Calculated properties

DFT-r2SCAN predicts that Sr2CoGe (R3m) (-2% uniaxial strain along [0001]) has a lattice constant a of 4.156 Å, a lattice constant c of 24.33 Å, a density of 4.200 g/cm³, a mean distance to the nearest neighbour of 2.785 Å, a shortest distance from Sr to its first shell of neighbours of 3.171 Å and a longest distance from Sr to its first shell of neighbours of 3.173 Å.

HSE06+D3 predicts that I₄KSb (C2/m) (+0.75% biaxial strain parallel to (100)) has a lattice constant a of 14.00 Å, a lattice constant b of 4.496 Å, a lattice constant c of 8.771 Å, a density of 4.141 g/cm³, a mean distance to the nearest neighbour of 3.101 Å and a shortest distance from I to its first shell of neighbours of 2.996 Å.

DFT-HSE06 gives F₅GeK₂NaO (I4mm) (+1.5% biaxial strain parallel to (110)) a lattice constant a of 5.845 Å, a lattice constant c of 8.559 Å, a density of 3.236 g/cm³, a mean distance to the nearest neighbour of 2.085 Å, a shortest distance from K to its first shell of neighbours of 2.914 Å and a longest distance from K to its first shell of neighbours of 3.050 Å.

DFT-r2SCAN gives MoNb₂Pt (P4/mmm) a lattice constant a of 3.277 Å, a lattice constant c of 6.227 Å, a density of 11.85 g/cm³ and a mean distance to the nearest neighbour of 2.776 Å.